Simulation summary

cubic yttrium zinc telluride (Y4ZnTe3) (space group Pm-3m, #221) was studied in r2SCAN+rVV10, where its width of the hyperbolic range of photon energy equals 0.00 eV, its chroma C* equals 3, its lightness L* equals 60.1, its redness a* equals 1, its yellowness b* equals 2 and its least plasma energy over polarisations equals 2.76 eV.
Within r2SCAN, rhombohedral Sc-Fe-Co compound Sc2Fe3Co (space group R-3m, #166) is found to have a largest atomic moment of 2.62 μB, a magnetisation of 0.91 T, a size of the spin polarisation at Fermi level of 19 % and a lead of parallel spins over the best other order of 202 meV per magnetic atom.